First-principles data

1. baddeleyite (zirconium(IV) oxide), Pd_Zr center, charge -3, spin 1/2, about C1 symmetry, nucleus: O with 3 Zr at 2.06 to 2.20 Å and 1 Pd at 2.12 Å, 2.12 Å from the atom with the most spin: HSE06 hybrid DFT ¹⁷O A_iso -35.0 MHz, anisotropic part b of the ¹⁷O hyperfine interaction (A∥ = a_iso + 2b) -5.73 MHz, nuclear quadrupole coupling constant of ¹⁷O -1.03 MHz, EFG asymmetry parameter η 0.49, ∫(ρ↑ − ρ↓) dV over the atom's Voronoi cell 0.035 electrons, spin-up minus spin-down s occupation in the atom's PAW sphere 0.004 electrons
2. cubic Y2O3 (Ia-3), Zr on Y's site next to interstitial H, charge -1, spin 1/2, on the Y site with 6 O at a mean 2.28 Å, about C1 symmetry, nucleus: O with 4 Y at 2.24 to 2.31 Å, 4.08 Å from the atom with the most spin: r²SCAN on HSE06 geometries (remark: in a test radical the isotropic part was over 25% off the all-electron value) ¹⁷O A_iso -11.2 MHz, anisotropic part b of the ¹⁷O hyperfine interaction (A∥ = a_iso + 2b) -2.60 MHz